{"formula": "SiO2 (amorphous, surface OH: 4.1 nm⁻²)", "case": "band of the O-H stretch of hydrogen-bonded OH bonded to Si (the lower in wavenumber of 2 such; one mode per cell) at the reacting site before the step O-H* + SiMe3(NC4H8) → O-SiMe2(NC4H8)* + CH4, 1.5 nm² cell", "xc": "r2SCAN+rVV10", "remark": "not checked against measurements; one small patch, and a learned potential made the glass", "infrared intensity I⊥ (per cell, field perpendicular to the surface plane) [km/mol]": 30}